- RbCdCl3 (P63/mmc): PET-OMat-S (machine-learned potential) lowest optical phonon at the zone centre (negative if imaginary) -28.42 cm⁻¹
- Mg2PbS3 (No. 164), (0001) in-plane biaxial strain of +1%: PBEsol lowest optical phonon at the zone centre (negative if imaginary) 71.22 cm⁻¹, mean lattice thermal conductivity at 300 K 2.273 W/(m K), lattice thermal conductivity across the c axis at 300 K 2.365 W/(m K), lattice thermal conductivity along the c axis at 300 K 2.090 W/(m K), mean lattice thermal conductivity at 300 K with a single isotope of each element 2.288 W/(m K)